Simulation summary

PrCrGe₃ (P6₃/mmc); r²SCAN; electron occupation of the 4p subshell per germanium atom: 2.8; EF-referenced center of mass of the occupied Ge 4p partial DOS: -3.58 eV
Sc₃Au₉Zn₂ (Immm); r²SCAN; hyperbolic bandwidth: 0.00 eV; average interband contribution to Im(ε) in the 800–2500 nm range: 49
Cu10Hg3Zn2Sn5S20 (C2); r²SCAN; closest Cu–S contact distance: 2.29 Å; closest Zn–S contact distance: 2.36 Å; closest Sn–S contact distance: 2.44 Å; closest Hg–S contact distance: 2.56 Å
Mg₂Pt₉Sn (P4/mmm); r²SCAN; lightness in the CIE L*a*b* color space: 85; color coordinate a*: -4; b* value: 2; C*ab: 4